Task: estimate the r2SCAN result for YTiMnGe₂ in I4̄m2.
Answer: mean atoms-in-molecules (AIM) charge on Y 1.69 e, mean atoms-in-molecules (AIM) charge on Ti 1.17 e, mean atoms-in-molecules (AIM) charge on Mn 0.11 e and mean atoms-in-molecules (AIM) charge on Ge -1.49 e

Task: estimate the r2SCAN result for Sc₂BiSe in R3̄m.
Answer: mean atoms-in-molecules (AIM) charge on Sc 1.56 e, mean atoms-in-molecules (AIM) charge on Bi -1.53 e and mean atoms-in-molecules (AIM) charge on Se -1.58 e

Q: What does r2SCAN give for Y₂Ir₄GaGe₃ in P4̄m2?
A: The mean atoms-in-molecules (AIM) charge on Y is 1.84 e, the mean atoms-in-molecules (AIM) charge on Ir is -1.26 e, the mean atoms-in-molecules (AIM) charge on Ga is 0.51 e and the mean atoms-in-molecules (AIM) charge on Ge is 0.27 e.

Task: estimate the r2SCAN result for Ca₃RhIn₂ in C2/c.
Answer: mean atoms-in-molecules (AIM) charge on Ca 1.28 e, mean atoms-in-molecules (AIM) charge on Rh -1.52 e and mean atoms-in-molecules (AIM) charge on In -1.15 e

Task: estimate the r2SCAN result for Ag₃Au₅ in P1̄.
Answer: mean atoms-in-molecules (AIM) charge on Ag 0.24 e and mean atoms-in-molecules (AIM) charge on Au -0.14 e

Task: estimate the r2SCAN result for Mn₂Pd₈Te in Immm.
Answer: mean atoms-in-molecules (AIM) charge on Mn 0.94 e, mean atoms-in-molecules (AIM) charge on Pd -0.29 e and mean atoms-in-molecules (AIM) charge on Te 0.47 e

Task: estimate the r2SCAN result for ScNi₄Al in F4̄3m.
Answer: mean atoms-in-molecules (AIM) charge on Sc 1.55 e, mean atoms-in-molecules (AIM) charge on Ni -0.65 e and mean atoms-in-molecules (AIM) charge on Al 1.05 e

Q: What does r2SCAN give for La₂Rh₅InSi₂ in P4/mbm?
A: The mean atoms-in-molecules (AIM) charge on La is 1.48 e, the mean atoms-in-molecules (AIM) charge on Rh is -0.86 e, the mean atoms-in-molecules (AIM) charge on In is 0.29 e and the mean atoms-in-molecules (AIM) charge on Si is 0.53 e.

Q: What does r2SCAN give for Li₂AgSnF₈ in Cmmm?
A: The mean atoms-in-molecules (AIM) charge on Li is 0.93 e, the mean atoms-in-molecules (AIM) charge on Ag is 1.28 e, the mean atoms-in-molecules (AIM) charge on Sn is 2.84 e and the mean atoms-in-molecules (AIM) charge on F is -0.75 e.

Task: estimate the r2SCAN result for Sr4InBi in Pmmn.
Answer: mean atoms-in-molecules (AIM) charge on Sr 1.20 e, mean atoms-in-molecules (AIM) charge on In -2.68 e and mean atoms-in-molecules (AIM) charge on Bi -2.13 e

Q: What does r2SCAN+U give for Sr₂La₂MgMnO₈ in Pmm2?
A: The mean atoms-in-molecules (AIM) charge on Sr is 1.58 e, the mean atoms-in-molecules (AIM) charge on La is 2.10 e, the mean atoms-in-molecules (AIM) charge on Mg is 1.75 e, the mean atoms-in-molecules (AIM) charge on Mn is 1.98 e and the mean atoms-in-molecules (AIM) charge on O is -1.39 e.

Q: What does r2SCAN+rVV10 give for C₅H₉NO₆S in P1̄?
A: The mean atoms-in-molecules (AIM) charge on C is 1.09 e, the mean atoms-in-molecules (AIM) charge on H is 0.35 e, the mean atoms-in-molecules (AIM) charge on O is -1.25 e, the mean atoms-in-molecules (AIM) charge on N is -1.16 e and the mean atoms-in-molecules (AIM) charge on S is 0.04 e.

Task: estimate the r2SCAN result for CaMgCuGa in C2/m.
Answer: mean atoms-in-molecules (AIM) charge on Ca 1.33 e, mean atoms-in-molecules (AIM) charge on Mg 1.45 e, mean atoms-in-molecules (AIM) charge on Cu -1.14 e and mean atoms-in-molecules (AIM) charge on Ga -1.64 e

Task: estimate the r2SCAN result for LaFe₄Sn₆ in I4̄2m.
Answer: mean atoms-in-molecules (AIM) charge on La 1.41 e, mean atoms-in-molecules (AIM) charge on Fe -0.02 e and mean atoms-in-molecules (AIM) charge on Sn -0.22 e

Q: What does r2SCAN give for TiTa₅Nb₆ in Immm?
A: The mean atoms-in-molecules (AIM) charge on Ti is 0.98 e, the mean atoms-in-molecules (AIM) charge on Ta is -0.20 e and the mean atoms-in-molecules (AIM) charge on Nb is 0.00 e.

Task: estimate the r2SCAN result for Zr₂FeCoIr₂Al₂ in P4̄m2.
Answer: mean atoms-in-molecules (AIM) charge on Zr 1.65 e, mean atoms-in-molecules (AIM) charge on Fe -0.59 e, mean atoms-in-molecules (AIM) charge on Co -0.60 e, mean atoms-in-molecules (AIM) charge on Ir -2.79 e and mean atoms-in-molecules (AIM) charge on Al 1.74 e